DFT results

1. elementary step CHCCCHC* → CHCC* + CHC* over the Si termination of C49-TiSi2(021) indexed with a < c < b: RPBE//rev-vdW-DF2 (remark: the surface itself rearranges) activation barrier from the adsorbed reactant 1.09 eV
2. the reaction CF2* → CF* + F* on Cu(111): rev-vdW-DF2 (remark: this method missed its lab check) activation barrier from the adsorbed reactant 0.69 eV
3. Al(acac)* → Al* + acac* on the Ir(111) surface, acac: acetylacetonate: r2SCAN+rVV10//rev-vdW-DF2 (remark: the same calculation in rev-vdW-DF2 missed its lab check; DFT didn't follow the whole path) activation barrier from the adsorbed reactant 2.06 eV
4. reaction Ru(Me-amd)(CO)* → Ru(Me-amd)* + CO* on Ru/Si-terminated CsCl-type RuSi(110), Me-amd: N,N'-dimethylacetamidinate: RPBE//rev-vdW-DF2 activation barrier from the adsorbed reactant 1.06 eV
5. the reaction CHC* → CH* + C* on Si-terminated MnP-type RhSi(011) (axes b < a < c): rev-vdW-DF2 (remark: this method missed its lab check) activation barrier from the adsorbed reactant 2.68 eV
6. the reaction Ru(C2H4)Cl(CO)3* → RuCl(CO)3* + C2H4* on Al-terminated RuAl(100): rev-vdW-DF2 (remark: this method missed its lab check; further bonds break past the saddle) activation barrier from the adsorbed reactant 0.72 eV
7. surface dissociation step AlHCl2* + * → AlCl2* + H* on Al/Co-terminated CoAl(110): RPBE//rev-vdW-DF2 activation barrier from the adsorbed reactant 0.02 eV, energy of the transition state relative to the gas-phase reactant -1.97 eV
8. splitting of surface-bound SiO into adsorbed oxygen and silicon atoms on Rh(211): RPBE//rev-vdW-DF2 activation barrier from the adsorbed reactant 1.39 eV, energy of the transition state relative to the gas-phase reactant -1.89 eV
9. the reaction MoF4* → MoF3* + F* on Si-terminated Mo5Si3(110): r2SCAN+rVV10//rev-vdW-DF2 (remark: the same calculation in rev-vdW-DF2 missed its lab check; the saddle is mainly another motion than the bond's breaking; further bonds break past the saddle) activation barrier from the adsorbed reactant 0.06 eV
10. Al(CH3)2ClI* -> Al(CH3)2Cl* + I* on γ-TiAl(110) with Al termination: r2SCAN+rVV10//rev-vdW-DF2 (remark: the same calculation in rev-vdW-DF2 missed its lab check; the slab's lower magnetic state isn't used) activation barrier from the adsorbed reactant 0.60 eV
11. the reaction CH2CCC* → CH2C* + C2* on Ni/Si-terminated NiSi(111): RPBE//rev-vdW-DF2 (remark: the surface itself rearranges; the barrier may be far too high, as the path may not begin at the reactant's lowest pose) activation barrier from the adsorbed reactant 1.79 eV
12. surface dissociation step CH2NH2* + * → CHNH2* + H* on Co/Si-terminated CoSi(100): r2SCAN+rVV10//rev-vdW-DF2 (remark: the same calculation in rev-vdW-DF2 missed its lab check; the barrier may be too low, as DFT didn't follow the whole path; the slab's lower magnetic state isn't used) activation barrier from the adsorbed reactant 1.06 eV
13. SiH3N(CH3)2* → N(CH3)2* + SiH3* on Si-terminated TaSi2(10-12): r2SCAN+rVV10//rev-vdW-DF2 (remark: the same calculation in rev-vdW-DF2 missed its lab check; the saddle has no imaginary mode on a rigid slab) activation barrier from the adsorbed reactant 0.37 eV, energy of the transition state relative to the gas-phase reactant -1.46 eV
14. the reaction CHCC* → CH* + C2* on Mo(321): r2SCAN+rVV10//rev-vdW-DF2 (remark: the same calculation in rev-vdW-DF2 missed its lab check) activation barrier from the adsorbed reactant 0.80 eV
15. Cl atom transfer from adsorbed Al(CH3)Cl2 to the Al-terminated Al3Ti(110) surface, leaving Al(CH3)Cl*: RPBE//rev-vdW-DF2 activation barrier from the adsorbed reactant 0.21 eV, energy of the transition state relative to the gas-phase reactant -0.72 eV
16. CF2CO(a) → CFCO(a) + F(a) on the Ru(0001) facet: optB88-vdW//rev-vdW-DF2 (remark: the same calculation in rev-vdW-DF2 missed its lab check) activation barrier from the adsorbed reactant 0.35 eV, energy of the transition state relative to the gas-phase reactant -2.87 eV
17. the reaction SiI2OC(CH3)(CHC(CH3)(O))* → SiIOC(CH3)(CHC(CH3)(O))* + I* on Si-terminated IrSi(011) (axes b < a < c): RPBE//rev-vdW-DF2 (remark: the top lies below the separated reactants or products) activation barrier from the adsorbed reactant -0.12 eV
18. cyclo[C(CCH3)CHCHCHCH](a) → cyclo[C(CCH3)CCHCHCH](a) + H(a) step on a CoSi2(111) slab with Si termination: optB88-vdW//rev-vdW-DF2 (remark: the same calculation in rev-vdW-DF2 missed its lab check) activation barrier from the adsorbed reactant 0.50 eV
19. bond cleavage in Mo(NH2)Cl3* yielding Mo(NH2)Cl2* and Cl* on the Mo/N-terminated (001) facet of β-phase Mo2N: rev-vdW-DF2 (remark: this method missed its lab check) activation barrier from the adsorbed reactant 0.49 eV
20. cyclo[C(CH2CH3)(SiH3)CHCHCHCH](a) → cyclo[C(CH2CH3)(SiH2)CHCHCHCH](a) + H(a) step on a NiSi2(111) slab with Si termination: optB88-vdW//rev-vdW-DF2 (remark: the same calculation in rev-vdW-DF2 missed its lab check) activation barrier from the adsorbed reactant 1.14 eV, energy of the transition state relative to the gas-phase reactant 0.17 eV
21. SiOH(a) → OH(a) + Si(a) on the W(110) facet: RPBE//rev-vdW-DF2 activation barrier from the adsorbed reactant 1.00 eV
22. the reaction CHC* → CH* + C* on Al-terminated θ-CuAl2(001): r2SCAN+rVV10//rev-vdW-DF2 (remark: the same calculation in rev-vdW-DF2 missed its lab check; the surface itself rearranges) activation barrier from the adsorbed reactant 0.90 eV
23. surface dissociation step Al(CH3)F* + * → Al(CH3)* + F* on Al/Ni-terminated NiAl(110): r2SCAN+rVV10//rev-vdW-DF2 (remark: the same calculation in rev-vdW-DF2 missed its lab check; the top lies below the separated reactants or products) activation barrier from the adsorbed reactant 0.83 eV
24. splitting of surface-bound Ta(NH3)I2 into surface-bound TaI2 and NH3 on the nitrogen-terminated (10-11) face of the epsilon phase of TaN: rev-vdW-DF2 (remark: this method missed its lab check) activation barrier from the adsorbed reactant 1.17 eV